DFT results

Formula, Space group, System, Method, Remark, net spin moment [Bohr magnetons per atom]
triclinic Ag2PdCoF6, "P-1, No. 2", -, EV93, -, 0.30
A15 Fe, "Pm-3n, No. 223", "(001) facet, 5.0 Å thick film", r²SCAN, -, 2.87
rhombohedral Mn3Cr2Fe3Co3Si5, "R3m, No. 160", -, GGA-PBEsol, doubtful, 0.50
TiMnIrZn, F-43m, "(110) surface, 8.5 Å film", mBEEF, doubtful, 0.76
Zr2O, -, "(010) film, about 8 Å thick, with Ti for the outermost Zr", HISS, -, 0.47
cubic Rh2NiAl, "Fm-3m, No. 225", "(110) facet, 6.2 Å thick film", GGA-PBEsol, -, 0.25
monoclinic Mn2PtNi6, "C2/m, No. 12", -, GGA-PBEsol, -, 1.04
Fe2Co3Ni2, C2/m, "(100) surface, 3.8 Å film", GGA-PBEsol, -, 1.79
monoclinic Mo4Rh8Co3Ni, "Cm, No. 8", -, r²SCAN, -, 0.29
orthorhombic Ba2SrRuO5, "Immm, No. 71", -, GGA-PBEsol, -, 0.06
tetragonal Fe4CoSi, "P4/mmm, No. 123", "(101) facet, 10.6 Å thick film", N12, -, 1.77
orthorhombic NpSb2, "Cmce, No. 64", "(110) facet, 8.6 Å thick film", SOGGA, -, 1.34